Computed values

SmSr2SbO6 [No. 14] by DD-RSH-CAM (remark: 4f levels left out) → theoretical band-gap energy 7.16 eV
SnHf3O8 [No. 1] by HSEsol → volume 11.4 Å³ per atom
(0001)-oriented Ge2Te3 surface [No. 162] by r2SCAN meta-GGA → surface energy per unit area 0.06 J/m²
GaMg2Li [No. 225] by r2SCAN meta-GGA → net magnetization 0.00 μB per atom
(102)-oriented CuPt2 surface [No. 62] by r2SCAN meta-GGA → r²SCAN adsorption energy of H -0.67 eV, ΔE_OOH* (r2SCAN) 3.316 eV, atomic hydrogen adsorption energy minus OOH adsorption energy from the r²SCAN meta-GGA -3.99 eV
awaruite (Ni3Fe) by r2SCAN meta-GGA → theoretical band-gap energy 0.00 eV
palladium monotelluride (PdTe) [No. 84] by r2SCAN meta-GGA → formation energy per atom -0.32 eV/atom [experiment: PdTe (P63/mmc): formation enthalpy -9 kcal/mol (298 K)]
Sc5AsSe4 [I4/m] by r2SCAN+rVV10 → bulk modulus 90 GPa
(0001)-oriented Fe3Mo2Si surface [No. 194], slab: large by learned potential, on a structure that it relaxed and DFT didn't → MLIP adsorption energy of O (MLIP-relaxed structure, no DFT relaxation) -1.023 eV
AlMo2Ge3 [No. 1] by r2SCAN meta-GGA → lowest energy change on exchanging the positions of two dissimilar atoms -0.13 eV
FeBi [P63/mmc] by r2SCAN meta-GGA → formation energy per atom 0.37 eV/atom
Bi4GeS7 [P-3m1] by r2SCAN+rVV10 → volume 25.1 Å³ per atom
HoBr2F [No. 194] by HSE06+D3 → density ρ 6.32 g/cm3, energy relative to competing phases 1 meV per atom
Sr6CdZrB6O18 [No. 148] by HSE06 hybrid DFT → theoretical band-gap energy 5.92 eV
SnO2 [P3221] by HSEsol → theoretical band-gap energy 3.63 eV [experiment: SnO2 (phase not stated): band gap 3.6 eV (macroscopic bulk)]
CuCd2GaS4 [Cm] by r2SCAN meta-GGA → bulk modulus 64 GPa
SnHgAg2TeS3 [No. 8], F at an interstitial site (F(i)) by the study of a defect in HSE06 (with r2SCAN+rVV10's lattice and size correction) → EC − ED (HSE06) 0.50 eV, defect acceptor ionization energy EA − EV calculated with HSE06 0.25 eV, deepest defect level from the nearest band edge (HSE06) 0.25 eV
NbSnO4 [No. 8], Hf on the Nb site (HfNb) by r2SCAN, against HSE06's band edges → EC − ED 0.80 eV, acceptor ionization energy ΔEA from the valence band edge 1.10 eV, deepest defect transition level, from the nearer of the VBM and CBM 0.80 eV
(111)-oriented IrZrHf surface [No. 69] by r2SCAN meta-GGA (remark: on (111), with the saddle 0.94 eV below the gas) → dissociative adsorption barrier of gas-phase H2O (r2SCAN) 0.00 eV
C2H6O2Se [No. 15] by r2SCAN+rVV10 → formation energy per atom -0.25 eV/atom
SmNaTe2 [No. 166] by r2SCAN+rVV10 → volume 32.3 Å³ per atom
GaCu2BSe4 [No. 82] by r2SCAN meta-GGA → electronic contribution to the dielectric constant from r2SCAN 9.01
GaCoV6 [No. 200] by r2SCAN meta-GGA → formation energy per atom -0.18 eV/atom
trinickel boride (Ni3B) [No. 62] by r2SCAN meta-GGA → elongation of the Wulff shape 1.02, equilibrium crystal shape (ECS) flatness 1.07, Wulff area ratio A_{hkl}/A_total for the dominant form 13 %, Wulff-averaged surface energy 2.538 J/m², formation energy at a particle size of 5 nm -0.063 eV/atom, sphericity of the Wulff shape 0.97
Zn2BaO3 [No. 63] by HSE06 hybrid DFT → theoretical Eg (direct) 2.92 eV
DyHf4N6 [Cmcm], (001) surface by r2SCAN meta-GGA → surface energy per unit area 2.01 J/m²
(103)-oriented Cd2TeSe surface [No. 122] by r2SCAN+rVV10 → surface energy per unit area 0.56 J/m²
Zr4ZnCa23O32 [No. 38] by r2SCAN0 → theoretical band-gap energy 6.84 eV
Cd4HgTe5 [No. 160] by r2SCAN meta-GGA → rigidity modulus 14 GPa, Young's modulus 38 GPa
spinel cadmium thioaluminate [No. 227] by r2SCAN meta-GGA → formation energy per atom -1.15 eV/atom
InAsS [No. 62] by vdW-DF3-opt2 → formation energy per atom -0.34 eV/atom
zirconium disilicide (ZrSi2) [No. 63], (010) face by r2SCAN meta-GGA → surface energy per unit area 1.85 J/m²